Simulation summary

Q: What does WC give for CaZrSiGeO7 in P1 ((001) in-plane biaxial strain of -2.4%)?
A: The calculated band gap is 4.7 eV.

Task: estimate the DFT-HSE06 result for Sc4In4Te7Se in R3m (remark: doubtful: the gap is so narrow that the bands may be crossed or inverted).
Answer: calculated band gap 0.1 eV

Task: estimate the DFT-HSE06 result for RbCrS2O8 in P-3 (fixed KCrS2O8 cell).
Answer: calculated band gap 5.1 eV

Task: estimate the DFT-r2SCAN result for RuCuZn2 in Pm-3m.
Answer: calculated band gap 0.0 eV